r²SCAN gives tetragonal Cu2 Sc1 Sr1 in P4/mmm, #123 a bandwidth of hyperbolic dispersion of 0.00 eV and an average interband dielectric loss factor ε″ over the 800–2500 nm band of 24.
r²SCAN gives Cu2AgGa in Pmmn a bandwidth of hyperbolic dispersion of 0.00 eV and an average interband dielectric loss factor ε″ over the 800–2500 nm band of 26.
r²SCAN predicts that orthorhombic Pt5 Si3 Sr2 in Ibam, #72 has a bandwidth of hyperbolic dispersion of 0.00 eV and an average interband dielectric loss factor ε″ over the 800–2500 nm band of 43.
r²SCAN predicts that orthorhombic Ta5 Zn1 in Cmmm, #65 has a bandwidth of hyperbolic dispersion of 0.00 eV and an average interband dielectric loss factor ε″ over the 800–2500 nm band of 45.
r²SCAN predicts that orthorhombic ordered Ag2In0.5Ga0.5 in Cmcm, #63 has a bandwidth of hyperbolic dispersion of 0.00 eV and an average interband dielectric loss factor ε″ over the 800–2500 nm band of 50.
r²SCAN predicts that tetragonal Fe1 Mn1 Sc1 Si2 in I-4m2, #119 has a bandwidth of hyperbolic dispersion of 0.00 eV and an average interband dielectric loss factor ε″ over the 800–2500 nm band of 34.
r²SCAN gives monoclinic Al2 Cu1 Ni4 in P21/m, #11 a bandwidth of hyperbolic dispersion of 0.00 eV and an average interband dielectric loss factor ε″ over the 800–2500 nm band of 35.
r²SCAN+rVV10 gives AgBi2GeTe4 in P2/m a bandwidth of hyperbolic dispersion of 0.00 eV and an average interband dielectric loss factor ε″ over the 800–2500 nm band of 28.
r²SCAN predicts that tetragonal Ga2 Ni2 Sr1 in P4/nmm, #129 has a bandwidth of hyperbolic dispersion of 0.00 eV and an average interband dielectric loss factor ε″ over the 800–2500 nm band of 40.
r²SCAN predicts that tetragonal Ga1 Y1 Zn3 in I4mm, #107 has a bandwidth of hyperbolic dispersion of 0.00 eV and an average interband dielectric loss factor ε″ over the 800–2500 nm band of 25.
r²SCAN predicts that tetragonal Fe1 Zr2 in I4/mcm, #140 has a bandwidth of hyperbolic dispersion of 0.00 eV and an average interband dielectric loss factor ε″ over the 800–2500 nm band of 57.
r²SCAN predicts that hexagonal Cu2 Ga1 Y1 in P63/mmc, #194 has a bandwidth of hyperbolic dispersion of 0.00 eV and an average interband dielectric loss factor ε″ over the 800–2500 nm band of 24.
r²SCAN gives orthorhombic ordered Hf0.3Zr0.7 in Immm, #71 a bandwidth of hyperbolic dispersion of 0.00 eV and an average interband dielectric loss factor ε″ over the 800–2500 nm band of 43.
r²SCAN predicts that orthorhombic Ca4 Ni3 Zn1 in Pmm2, #25 has a bandwidth of hyperbolic dispersion of 0.00 eV and an average interband dielectric loss factor ε″ over the 800–2500 nm band of 32.
r²SCAN gives monoclinic Sc6 Se5 Zn1 in C2/m, #12 a bandwidth of hyperbolic dispersion of 0.00 eV and an average interband dielectric loss factor ε″ over the 800–2500 nm band of 17.
r²SCAN predicts that rhombohedral In1 Ni8 Sc3 in R3m, #160 has a bandwidth of hyperbolic dispersion of 0.00 eV and an average interband dielectric loss factor ε″ over the 800–2500 nm band of 48.